Simulation summary

| formula | symmetry | case | functional | remark | energy of formation [eV] |
|---|---|---|---|---|---|
| Mo4P3As5 | Cm | neutral As vacancy (site 5 of 5), 36-atom cell, from the pure elements | r²SCAN | - | 1.84 |
| Nb10Si7 | P-31m | neutral Si vacancy (6-fold site), 34-atom cell, Nb-rich | r2SCAN+SOC | - | -0.15 |
| Ba₂ZrSnO₆ | Fm3̄m | neutral Li interstitial (Liᵢ), 40-atom host supercell, chemical potentials taken from the elemental phases | N12 | - | 2.87 |
| GdAl₃C₃ | P6₃/mmc | neutral Al vacancy (V_Al) (3-fold site), 42-atom host supercell, chemical potentials taken from the elemental phases | r²SCAN | doubtful: it includes the strain energy of another functional's geometry | 5.95 |
| Ba3Sc2Cu2O5S2 | I4/mmm | neutral Sc-on-Cu antisite, 28-atom cell, from the pure elements | r2SCAN+rVV10 | - | 0.18 |
| TiCoPtGa | R3m | neutral Co vacancy (V_Co), 32-atom host supercell, chemical potentials taken from the elemental phases | SevenNet-l3i5 (machine-learned potential) | - | 0.10 |
| Nb₅WC₃N₃ | P3m1 | neutral N vacancy (V_N) (site 1 of 3), 48-atom host supercell, chemical potentials taken from the elemental phases | mBEEF | doubtful: it includes the strain energy of another functional's geometry | 3.56 |
| GaAl2P3 | P3m1 | neutral P vacancy (next to 1 Al and 3 Ga), 24-atom cell, from the pure elements | PBEsol+D3 | doubtful: it includes the strain energy of another functional's geometry | 3.39 |
| ScCoNiGa | F4̄3m | neutral Sc antisite on the Ga site (Sc_Ga), 32-atom host supercell, chemical potentials taken from the elemental phases | r²SCAN | - | 1.05 |
| Ca2Cu3ZnGe4 | P-4m2 | neutral Cu vacancy (5-fold site), 30-atom cell, from the pure elements | r²SCAN | - | 0.79 |
| CaMg₁₁Pd | P1̄ | neutral Mg vacancy (V_Mg) (next to 2 Ca, 9 Mg and 1 Pd), 26-atom host supercell, chemical potentials taken from the elemental phases | HSE06 | doubtful: it includes the strain energy of another functional's geometry | 0.80 |
| MnNi₆Zn | P6̄m2 | neutral Ni vacancy (V_Ni) (site 1 of 2), 24-atom host supercell, chemical potentials taken from the elemental phases | PBEsol | - | 1.64 |
| Ca₂RhPt₃ | R3̄m | neutral Pt vacancy (V_Pt), 24-atom host supercell, chemical potentials taken from the elemental phases | HSE06 | doubtful: it includes the strain energy of another functional's geometry | 2.71 |
| Co₅B₂Si | Fmmm | neutral B antisite on the Co site (B_Co) (4-fold site), 32-atom host supercell, chemical potentials taken from the elemental phases | HSE06 | doubtful: it includes the strain energy of another functional's geometry | 1.75 |
| Ga₂SeS | Cm | neutral Ga vacancy (V_Ga) (site 6 of 6), 36-atom host supercell, chemical potentials taken from the elemental phases | r2SCAN+D3(BJ) | - | 2.85 |
| In₃PAsSb | Pm | neutral As vacancy (V_As) (site 2 of 2), 24-atom host supercell, chemical potentials taken from the elemental phases | HSE06 | doubtful: it includes the strain energy of another functional's geometry | 2.71 |
| SnSSe | - | neutral Sn vacancy (V_Sn) (next to 4 S and 2 Se) in a sheet, 24-atom host supercell, chemical potentials taken from the elemental phases | LDA | - | 3.94 |
| Cu₂Cr₃SbS₈ | R3̄m | neutral S self-interstitial (Sᵢ), 28-atom host supercell, chemical potentials taken from the elemental phases | GAM | doubtful: it includes the strain energy of another functional's geometry | 2.79 |
| Nb3Ni2 | I4/mmm | neutral Ni vacancy, 25-atom cell, Nb-rich | r²SCAN | - | 1.44 |
| ZrReSe₄ | P1̄ | neutral Re vacancy (V_Re), 36-atom host supercell, chemical potentials taken from the elemental phases | PET-OMat-S (machine-learned potential) | doubtful: it includes the strain energy of another functional's geometry | 2.62 |
| Ga₆Se₅S | P3m1 | neutral Se self-interstitial (Seᵢ), 36-atom host supercell, chemical potentials taken from the elemental phases | PET-OMat-S (machine-learned potential) | doubtful: it includes the strain energy of another functional's geometry | 2.04 |
| Pd₂Au₈Al | P1̄ | neutral Au vacancy (V_Au) (site 1 of 4), 33-atom host supercell, chemical potentials taken from the elemental phases | HSE06 | doubtful: it includes the strain energy of another functional's geometry | 0.82 |
| Y₄GaAsS₂ | P2/m | neutral As vacancy (V_As), 32-atom host supercell, chemical potentials taken from the elemental phases | LDA | doubtful: it includes the strain energy of another functional's geometry | 3.81 |
| SnGeSi₁₄ | I4̄m2 | neutral Si vacancy (V_Si) (next to 4 Si), 32-atom host supercell, chemical potentials taken from the elemental phases | HSE06 | doubtful: it includes the strain energy of another functional's geometry | 4.07 |
| Mg₄Sn₃ | Immm | neutral Sn self-interstitial (Snᵢ), 35-atom simulation cell, Mg-rich chemical potentials | TM | doubtful: it includes the strain energy of another functional's geometry | 1.66 |
| SrHf₂N₃ | Immm | neutral N vacancy (V_N) (4-fold site), 30-atom host supercell, chemical potentials taken from the elemental phases | r²SCAN | doubtful | 4.25 |
| TiMn2O6 | P-31m | neutral Mn vacancy, 27-atom cell, from the pure elements | HSE06 | not the ground state; doubtful: it includes the strain energy of another functional's geometry | 10.99 |
| YAlO2S | P4mm | neutral S vacancy, 40-atom cell, from the pure elements | HSE06 | - | 4.82 |
| Mg2WPd9 | P4/mmm | neutral W-on-Mg antisite, 48-atom cell, from the pure elements | r²SCAN | - | 1.19 |
| Ge5Si2C | Cmm2 | neutral Ge vacancy (site 3 of 3), 32-atom cell, from the pure elements | optPBE-vdW | doubtful: it includes the strain energy of another functional's geometry | 0.96 |
| SrNi2Ge | P63/mmc | neutral Ni vacancy, 32-atom cell, from the pure elements | LDA | doubtful: it includes the strain energy of another functional's geometry | 0.78 |
| Li3TaO4 | I-43m | neutral Li vacancy, 32-atom cell, from the pure elements | LAK | doubtful: it includes the strain energy of another functional's geometry | 5.37 |